Calculated properties

formula	space group	system	theory	remark	result
4H-CSi	P6_3mc	interstitial W, 4H polytype, charge +1, spin 1/2, about C3v symmetry, nucleus: C with 4 Si at 1.88 to 1.89 Å, 5.06 Å from the atom with the most spin, mean of 3 alike	PBEsol on HSE06 geometries	-	A_iso(¹³C) 8.66 MHz; anisotropic ¹³C HFC A_aniso (A∥ = A_iso + 2A_aniso) 0.66 MHz; Voronoi spin population of the atom 0.006 electrons
α-quartz O2Si	-	O-site C complexed with O-site C, charge -1, spin 1/2, about C1 symmetry, nucleus: C with 1 C at 1.48 Å and 2 Si at 1.80 to 1.81 Å, part of the defect and with the most spin	r²SCAN on HSE06 geometries	in a test radical the isotropic part was over 25% off the all-electron value	A_iso(¹³C) 44.8 MHz; anisotropic ¹³C HFC A_aniso (A∥ = A_iso + 2A_aniso) 35.4 MHz
C	Fd-3m	single vacancy, charge +1, spin 1/2, about C2v symmetry, nucleus: C with 4 C at 1.53 to 1.55 Å, 2.42 Å from the atom with the most spin, mean of 2 alike	r²SCAN on HSE06 geometries	in a test radical the isotropic part was over 25% off the all-electron value	A_iso(¹³C) 29.6 MHz; anisotropic ¹³C HFC A_aniso (A∥ = A_iso + 2A_aniso) 4.35 MHz
α-Al2O3	R-3c	Al-site C complexed with a missing Al atom, charge +3, spin 5/2, about C1 symmetry, nucleus: C with 3 O at 1.28 to 1.29 Å, part of the defect, 6.48 Å from the atom with the most spin	r²SCAN on HSE06 geometries	in a test radical the isotropic part was over 25% off the all-electron value	A_iso(¹³C) -0.01 MHz; anisotropic ¹³C HFC A_aniso (A∥ = A_iso + 2A_aniso) 0.18 MHz
zinc-blende GeSi	-	Si-site C complexed with interstitial H, an ordered alloy, charge 0, spin 1/2, about C3v symmetry, nucleus: C with 1 H at 1.11 Å and 3 Ge at 2.05 Å, part of the defect, 3.27 Å from the atom with the most spin	HSE06	-	A_iso(¹³C) 99.8 MHz; anisotropic ¹³C HFC A_aniso (A∥ = A_iso + 2A_aniso) 6.29 MHz; Voronoi spin population of the atom 0.061 electrons; s-projected spin magnetization within the atom's PAW sphere 0.014 electrons; net p-electron spin within the atom's projector augmented-wave sphere 0.036 electrons
m-HfO2	-	O-site C, charge +1, spin 1/2, on the O site with 3 Hf at a mean 2.08 Å, about C1 symmetry, nucleus: C with 1 O at 1.46 Å and 2 Hf at 2.14 to 2.20 Å, part of the defect and with the most spin	PBEsol on HSE06 geometries	-	A_iso(¹³C) 68.4 MHz; anisotropic ¹³C HFC A_aniso (A∥ = A_iso + 2A_aniso) 58.5 MHz; Voronoi spin population of the atom 0.661 electrons
diamond cubic Si	Fd-3m	C substitutional complexed with a Sb substitutional, charge 0, spin 1/2, about C3v symmetry, nucleus: C with 3 Si at 1.94 Å and 1 Sb at 2.58 Å, part of the defect and with the most spin	PBEsol on HSE06 geometries	-	A_iso(¹³C) 114 MHz; anisotropic ¹³C HFC A_aniso (A∥ = A_iso + 2A_aniso) 17.3 MHz; Voronoi spin population of the atom 0.211 electrons
β-N4Si3	-	Si-site C complexed with Si-site P, charge 0, spin 1/2, about C1 symmetry, nucleus: C with 3 N at 1.44 to 1.46 Å, part of the defect and with the most spin	HSE06	-	A_iso(¹³C) 175 MHz; anisotropic ¹³C HFC A_aniso (A∥ = A_iso + 2A_aniso) 78.5 MHz; Voronoi spin population of the atom 0.651 electrons; s-projected spin magnetization within the atom's PAW sphere 0.038 electrons; net p-electron spin within the atom's projector augmented-wave sphere 0.409 electrons